Computed values

1. K2Gd2Sb2Se9 (C2/m): r2SCAN+rVV10 volumetric mass density 5.36 g/cm³, ΔE vs. competing phases -22 meV atom⁻¹, cohesive energy 3.89 eV/atom
2. Cu16Zn8Sn7WS32 (Cm): r2SCANh (remark: the magnetic order is undecided) net spin moment 0.03 μ_B/atom
3. Pa2SnSb3 (P-4m2): r²SCAN E_f -0.59 eV/atom
4. GdTeI (Pmmn): HSE06 calculated minimum direct energy gap 2.15 eV